First-principles data

Task: estimate the RPBE on r2SCAN+rVV10 geometries result for a wurtzite Ga0.67Sc0.33N(0001) film sandwiched between Ta-terminated TaC(111) electrodes under short-circuit conditions (single-domain film of 8 cation layers, zigzag-chain ordering of the minority cation, abrupt interfaces, rocksalt TaC coherently strained to the film) (remark: not checked against measurements).
Answer: normal component of the electric field within the film (negative if directed against the polarisation) -4.3 MV/cm

Q: What does RPBE on r2SCAN+rVV10 geometries give for a wurtzite-phase Al0.67Sc0.33N(0001) layer between two platinum (111) contacts held at the same potential (8 cation planes thick, ordered alloy with zigzag chains of the rarer cation, fcc Pt strained to fit the film, abrupt single-domain model, with Ga in place of all the outermost cations at its top interface, polarized toward the top interface) (remark: not checked against measurements)?
A: The normal component of the electric field within the film (negative if directed against the polarisation) is 2.5 MV/cm.